Crystal; Symmetry; Case; Functional; Remark; Result
platinum palladium cobalt silicide PtPdCo2Si4; #6; -3% uniaxial strain along [010], other dimensions held; optB88-vdW; -; density of states at the Fermi level 0.279 states/eV per atom
dhcp aluminum; #194; -; PBE; doubtful; "density of states at the Fermi level 0.391 states/eV per atom; mean Fermi velocity 11.81 10⁵ m/s"
PbSiGe2; P3m1; +1.2% shear strain between [11-20] and [1-100]; PBEsol; -; "density of states at the Fermi level 0.146 states/eV per atom; energy relative to the unstrained cell 0.328 meV/atom; shear stress 0.348 GPa"
Ti-Ni-Sn compound Ti2NiSn; #40; -; PBEsol; -; density of states at the Fermi level 0.906 states/eV per atom
zirconium monochloride; #216; -; r2SCAN; -; density of states at the Fermi level 1.671 states/eV per atom
lutetium niobium carbide LuNbC2; #166; -; PBEsol; -; "density of states at the Fermi level 0.167 states/eV per atom; mean Fermi velocity 5.256 10⁵ m/s"
Ba2SnMnO6; P4/mmm; -; BLYP; not the ground state; "density of states at the Fermi level 0.161 states/eV per atom; spin polarisation near the Fermi level 99.94 %; largest spin moment on one atom 2.676 μB"
NbCo2; P-3m1; -; PBE; -; "density of states at the Fermi level 1.137 states/eV per atom; mean Fermi velocity 2.979 10⁵ m/s; spin polarisation near the Fermi level -55.82 %; largest spin moment on one atom 1.508 μB"
platinum nickel germanide PtNi3Ge4; #6; +4.5% biaxial strain in the (001) plane, other dimensions held; PBE; -; "density of states at the Fermi level 0.366 states/eV per atom; energy relative to the unstrained cell 50.89 meV/atom; mean in-plane stress, positive in tension 11.26 GPa"
TaMoC2; R-3m; +3.6% biaxial strain in the (10-10) plane; r2SCAN; -; "density of states at the Fermi level 0.448 states/eV per atom; mean Fermi velocity 6.213 10⁵ m/s"
Ta-Mo-Cd compound Ta2MoCd; #225; -; PBE; doubtful; "density of states at the Fermi level 0.183 states/eV per atom; mean Fermi velocity 2.256 10⁵ m/s"
lanthanum nitride; #225; on the lattice of PrN; LDA+SOC; -; "density of states at the Fermi level 0.304 states/eV per atom; mean Fermi velocity 3.734 10⁵ m/s"
WC-type vanadium nitride; #187; at 9 GPa; PBEsol; -; "density of states at the Fermi level 0.136 states/eV per atom; enthalpy relative to the rocksalt structure -212.7 meV/atom"
L12 Ni3Pt; -; -; PBE; -; "density of states at the Fermi level 1.706 states/eV per atom; mean Fermi velocity 2.187 10⁵ m/s; spin polarisation near the Fermi level -75.16 %; largest spin moment on one atom 0.736 μB"
AlHfN2YZr3; #156; at 15 GPa; optB88-vdW; -; density of states at the Fermi level 0.515 states/eV per atom
CNTiW; #164; +1.5% biaxial strain in the (0001) plane; PBE; -; density of states at the Fermi level 0.654 states/eV per atom
PtPdIr2Si4; Pm; on the lattice of PtPdNi2Si4; optB86b-vdW; -; density of states at the Fermi level 0.149 states/eV per atom
Zr3N; R-3c; -; PBEsol; -; density of states at the Fermi level 0.825 states/eV per atom
HfZrSe4; R-3m; +1% biaxial strain in the (0001) plane; r2SCAN; -; "density of states at the Fermi level 0.159 states/eV per atom; energy relative to the unstrained cell 2.352 meV/atom; mean in-plane stress, positive in tension 1.753 GPa"
CaF2-type nickel disilicide; -; +3% biaxial strain in the (111) plane; vdW-DF-C09; -; "density of states at the Fermi level 0.317 states/eV per atom; mean Fermi velocity 6.642 10⁵ m/s; mean in-plane stress, positive in tension 7.304 GPa"
Sr2RuPbO6; I4/m; -; LAK; -; "density of states at the Fermi level 0.189 states/eV per atom; spin polarisation near the Fermi level 17.00 %; largest spin moment on one atom 1.942 μB"
ordered Sn0.5Ge0.5; #186; -; LDA; -; "density of states at the Fermi level 0.028 states/eV per atom; energy relative to the zinc blende structure 14.65 meV/atom"
tantalum hafnium silicide TaHfSi2; #166; -; PBEsol; -; "density of states at the Fermi level 0.600 states/eV per atom; mean Fermi velocity 5.443 10⁵ m/s"
Cu-Co-Sn compound Cu5CoSn2; #25; at 10 GPa; r2SCAN; -; density of states at the Fermi level 0.434 states/eV per atom
cobalt zirconium silicide Co2ZrSi2; #139; -; LDA; -; density of states at the Fermi level 0.504 states/eV per atom
VWO5; I4mm; -; PBE; -; "density of states at the Fermi level 0.327 states/eV per atom; spin polarisation near the Fermi level 7.27 %"
Fe2CoNi; P4/mmm; -; PBEsol; -; "density of states at the Fermi level 1.261 states/eV per atom; mean Fermi velocity 2.262 10⁵ m/s; spin polarisation near the Fermi level -77.75 %; largest spin moment on one atom 2.721 μB"
scandium arsenide; #225; on the lattice of ScSb; PBEsol; -; "density of states at the Fermi level 0.136 states/eV per atom; shear modulus (Hill average) 32.36 GPa; Young's modulus (Hill average) 74.13 GPa; elastic constant C11 68.88 GPa; elastic constant C12 17.84 GPa; elastic constant C44 37.92 GPa"
TaNbC2; P-6m2; +1.5% biaxial strain in the (10-10) plane; PBEsol; -; "density of states at the Fermi level 0.825 states/eV per atom; mean Fermi velocity 3.629 10⁵ m/s; energy relative to the unstrained cell 10.01 meV/atom; mean in-plane stress, positive in tension 9.520 GPa"
lanthanum manganese iron oxide La2MnFeO6; #123; at 5 GPa; PBEsol; -; "density of states at the Fermi level 0.279 states/eV per atom; spin polarisation near the Fermi level -37.29 %"
silver sodium nitride AgNa2N; #123; -; PBE; -; "density of states at the Fermi level 0.262 states/eV per atom; mean Fermi velocity 2.307 10⁵ m/s"
CGeSi2; #156; -; r²SCAN+SOC; -; "density of states at the Fermi level 0.179 states/eV per atom; mean Fermi velocity 4.591 10⁵ m/s"